Calculated properties

| crystal | space group | functional | formation energy per atom [eV/atom] | experimental value |
|---|---|---|---|---|
| IrCu2O4 | P4122, no. 91 | DFT-r2SCAN | -0.7 | - |
| FePt2 | I4/mmm | DFT-r2SCAN | -0.3 | - |
| MoScO2 | C2/c, no. 15 | r²SCAN+U | -2.6 | - |
| SrZrB2O6 | P-31c, no. 163 | DFT-r2SCAN | -3.2 | - |
| CrMoTi2 | Pmma, no. 51 | DFT-r2SCAN | 0.0 | - |
| Mg2SiO4 | Pmma, no. 51 | DFT-r2SCAN | -3.0 | Mg2SiO4 (Pnma): formation enthalpy = -2174 kJ/mol (298 K) |
| SiO2 | I4/m, no. 87 | DFT-r2SCAN | -2.8 | SiO2 (quartz, P3121): formation enthalpy = -217.5 kcal/mol (298 K) |
| NbZr2SrN5 | P21/c, no. 14 | DFT-r2SCAN | -1.5 | - |
| AlMn3As3 | Pnma, no. 62 | r²SCAN+rVV10 | -0.3 | - |
| Ge3MoO6 | P-1, no. 2 | r²SCAN+U+rVV10 | -1.7 | - |
| PbTcNa2 | R3m, no. 160 | DFT-r2SCAN | -0.1 | - |
| Pd2HfO6 | Pmn21 | DFT-r2SCAN | -1.5 | - |